Calculated properties

* Al_Hf defect at the head-to-tail 90° (011) domain wall in Pca21 Hf0.5Zr0.5O2, a twin that exchanges b and c, by the operation (a,c,b), cations ordered in planes that alternate along a, charge -1, defect at (0, 0, 0) of the non-polar parent's cell, one defect per 75 Å² of wall: LDA on r²SCAN+rVV10 geometries (remark: not checked against measurements; the periodic cell distorts the wall's potential step; uncorrected for its images' field, which can attract the wall) unsigned energy difference of the defect between the two domains 0.000 eV